DFT results

According to HSE06 ΔSCF on r²SCAN+rVV10 geometries, an Al atom (bonded to 3 N, and to 3 O of the surface) of intact adsorbed Al(NMe2)3 on bare α-Al2O3(0001) (coverage 0.73 per nm²) (remark: its lab check passed, but had no case like this; partly dissociated, with a bond stretched by over 18%) has an EB(Al 2p3/2) − EB(substrate Al 2p3/2) of 1.21 eV.